Calculated properties

According to r²SCAN, Ca2AuGa5 in Cmcm has an electrons per atom (filled shells, Au 5d) of 9.7, a band centre from the Fermi level (filled shells, Au 5d) of -5.03 eV, an electrons per atom (filled shells, Ga 4s) of 1.2, a band centre from the Fermi level (filled shells, Ga 4s) of -6.48 eV, an electrons per atom (filled shells, Ga 4p) of 2.4 and a band centre from the Fermi level (filled shells, Ga 4p) of -3.42 eV.

At the r²SCAN level, Ti6Zn7 in R-3m shows an electrons per atom (filled shells, Ti 3d) of 3.1, a band centre from the Fermi level (filled shells, Ti 3d) of -1.11 eV, an electrons per atom (filled shells, Zn 3d) of 9.9 and a band centre from the Fermi level (filled shells, Zn 3d) of -7.40 eV.

At the r²SCAN level, CaFe3Si2 in P6/mmm shows an electrons per atom (filled shells, Fe 3d) of 6.9, a band centre from the Fermi level (filled shells, Fe 3d) of -2.44 eV, an electrons per atom (filled shells, Si 3p) of 3.3 and a band centre from the Fermi level (filled shells, Si 3p) of -3.63 eV.

According to r2SCAN+U, Mn3In2Sb3O14 in C2/m has an electrons per atom (filled shells, Sb 5s) of 0.6, a band centre from the valence band top (filled shells, Sb 5s) of -9.56 eV, an electrons per atom (filled shells, Sb 5p) of 1.0, a band centre from the valence band top (filled shells, Sb 5p) of -6.21 eV, an electrons per atom (filled shells, O 2p) of 5.1 and a band centre from the valence band top (filled shells, O 2p) of -3.84 eV.

At the r²SCAN level, Sc6RuIn2 in P-62m shows an electrons per atom (filled shells, In 5p) of 2.8 and a band centre from the Fermi level (filled shells, In 5p) of -1.84 eV.

According to r²SCAN, ZrRhP in P2_1/m has an electrons per atom (filled shells, Zr 4d) of 3.1, a band centre from the Fermi level (filled shells, Zr 4d) of -3.21 eV, an electrons per atom (filled shells, Rh 4d) of 8.2, a band centre from the Fermi level (filled shells, Rh 4d) of -3.31 eV, an electrons per atom (filled shells, P 3p) of 3.6 and a band centre from the Fermi level (filled shells, P 3p) of -5.06 eV.

According to r2SCAN+U+rVV10, Mn(NH3)2Br2 in C2/m has an electrons per atom (filled shells, Mn 3d) of 5.2, a band centre from the valence band top (filled shells, Mn 3d) of -3.04 eV, an electrons per atom (filled shells, N 2p) of 4.4, a band centre from the valence band top (filled shells, N 2p) of -6.04 eV, an electrons per atom (filled shells, H 1s) of 0.5 and a band centre from the valence band top (filled shells, H 1s) of -7.29 eV.

At the r²SCAN level, Sr3BiO6 in R-3 shows an electrons per atom (filled shells, Bi 6s) of 1.0, a band centre from the Fermi level (filled shells, Bi 6s) of -7.86 eV, an electrons per atom (filled shells, Bi 6p) of 1.1, a band centre from the Fermi level (filled shells, Bi 6p) of -3.19 eV, an electrons per atom (filled shells, O 2p) of 5.1 and a band centre from the Fermi level (filled shells, O 2p) of -1.20 eV.

At the r²SCAN level, Ca3Ta3NbN8 in R-3m shows an electrons per atom (filled shells, Ta 5d) of 2.8, a band centre from the Fermi level (filled shells, Ta 5d) of -5.10 eV, an electrons per atom (filled shells, Nb 4d) of 3.0, a band centre from the Fermi level (filled shells, Nb 4d) of -5.23 eV, an electrons per atom (filled shells, N 2p) of 4.3 and a band centre from the Fermi level (filled shells, N 2p) of -4.48 eV.

According to r2SCAN+rVV10, PbHgGa2I8 in C2/m has an electrons per atom (filled shells, Pb 6s) of 2.0, a band centre from the valence band top (filled shells, Pb 6s) of -7.62 eV, an electrons per atom (filled shells, Pb 6p) of 1.5, an electrons per atom (filled shells, Hg 5d) of 10, a band centre from the valence band top (filled shells, Hg 5d) of -4.08 eV and an electrons per atom (filled shells, Ga 4s) of 1.1.

At the r²SCAN level, SmAsO4 (samarium arsenate) in I4_1/a shows an electrons per atom (filled shells, Sm 5d) of 1.1, a band centre from the valence band top (filled shells, Sm 5d) of -2.96 eV, an electrons per atom (filled shells, As 4s) of 0.5, a band centre from the valence band top (filled shells, As 4s) of -8.10 eV, an electrons per atom (filled shells, As 4p) of 1.2 and a band centre from the valence band top (filled shells, As 4p) of -4.61 eV.

At the r²SCAN level, ScPtGe in Pnma shows an electrons per atom (filled shells, Ge 4p) of 3.2 and a band centre from the Fermi level (filled shells, Ge 4p) of -3.73 eV.

At the r²SCAN level, AuCu3-type YSn3 in Pm-3m shows an electrons per atom (filled shells, Y 4d) of 2.2, a band centre from the Fermi level (filled shells, Y 4d) of -2.97 eV, an electrons per atom (filled shells, Sn 5s) of 1.5, a band centre from the Fermi level (filled shells, Sn 5s) of -7.18 eV, an electrons per atom (filled shells, Sn 5p) of 2.5 and a band centre from the Fermi level (filled shells, Sn 5p) of -3.32 eV.

According to r2SCAN+U, CrVO5 in Pnma has an electrons per atom (filled shells, Cr 3d) of 3.9, a band centre from the valence band top (filled shells, Cr 3d) of -5.18 eV, an electrons per atom (filled shells, V 3d) of 2.9, a band centre from the valence band top (filled shells, V 3d) of -3.45 eV, an electrons per atom (filled shells, O 2p) of 4.7 and a band centre from the valence band top (filled shells, O 2p) of -3.73 eV.

At the r²SCAN level, Cu3TeS2 in C2/m shows an electrons per atom (filled shells, Cu 3d) of 9.7, a band centre from the Fermi level (filled shells, Cu 3d) of -2.63 eV, an electrons per atom (filled shells, Te 5s) of 1.8, a band centre from the Fermi level (filled shells, Te 5s) of -11.72 eV, an electrons per atom (filled shells, Te 5p) of 4.2 and a band centre from the Fermi level (filled shells, Te 5p) of -3.58 eV.

At the r²SCAN level, La2Ge in Pnma shows an electrons per atom (filled shells, Ge 4p) of 2.9 and a band centre from the Fermi level (filled shells, Ge 4p) of -1.56 eV.

According to r2SCAN+rVV10, CsRbRu2S4 in Cm has an electrons per atom (filled shells, S 3p) of 4.6 and a band centre from the valence band top (filled shells, S 3p) of -3.76 eV.

At the r2SCAN+rVV10 level, K4AgBr5 in I4 shows an electrons per atom (filled shells, K 3p) of 6.0, a band centre from the valence band top (filled shells, K 3p) of -12.36 eV, an electrons per atom (filled shells, Ag 4d) of 10, a band centre from the valence band top (filled shells, Ag 4d) of -1.69 eV, an electrons per atom (filled shells, Br 4p) of 5.7 and a band centre from the valence band top (filled shells, Br 4p) of -1.59 eV.

According to r²SCAN, HfPd2Pt5 in Fmmm has an electrons per atom (filled shells, Hf 5d) of 2.8, a band centre from the Fermi level (filled shells, Hf 5d) of -3.66 eV, an electrons per atom (filled shells, Pd 4d) of 9.3, a band centre from the Fermi level (filled shells, Pd 4d) of -2.70 eV, an electrons per atom (filled shells, Pt 5d) of 8.9 and a band centre from the Fermi level (filled shells, Pt 5d) of -3.34 eV.

At the r²SCAN level, Fe2CoPt9 in P4/mmm shows an electrons per atom (filled shells, Fe 3d) of 6.4, a band centre from the Fermi level (filled shells, Fe 3d) of -4.14 eV, an electrons per atom (filled shells, Co 3d) of 7.5, a band centre from the Fermi level (filled shells, Co 3d) of -2.87 eV, an electrons per atom (filled shells, Pt 5d) of 9.0 and a band centre from the Fermi level (filled shells, Pt 5d) of -3.65 eV.

At the r²SCAN level, Nb2CrMn5B2 in P4/mbm shows an electrons per atom (filled shells, B 2p) of 2.8 and a band centre from the Fermi level (filled shells, B 2p) of -3.90 eV.

At the r2SCAN+rVV10 level, C12H19BiN2O4S in Pc shows an electrons per atom (filled shells, N 2p) of 3.1, a band centre from the valence band top (filled shells, N 2p) of -4.09 eV, an electrons per atom (filled shells, H 1s) of 0.7, a band centre from the valence band top (filled shells, H 1s) of -4.86 eV, an electrons per atom (filled shells, Bi 6s) of 1.8 and a band centre from the valence band top (filled shells, Bi 6s) of -8.37 eV.

At the r2SCAN+rVV10 level, CsRbZn2Sb2 in P-3m1 shows an electrons per atom (filled shells, Cs 5p) of 6.0, a band centre from the valence band top (filled shells, Cs 5p) of -9.60 eV, an electrons per atom (filled shells, Rb 4p) of 6.0, a band centre from the valence band top (filled shells, Rb 4p) of -11.90 eV, an electrons per atom (filled shells, Zn 3d) of 10 and a band centre from the valence band top (filled shells, Zn 3d) of -7.24 eV.

According to r²SCAN, TaWCr2 in Fm-3m has an electrons per atom (filled shells, Ta 5d) of 4.0, a band centre from the Fermi level (filled shells, Ta 5d) of -2.44 eV, an electrons per atom (filled shells, W 5d) of 4.9, a band centre from the Fermi level (filled shells, W 5d) of -2.63 eV, an electrons per atom (filled shells, Cr 3d) of 5.2 and a band centre from the Fermi level (filled shells, Cr 3d) of -1.77 eV.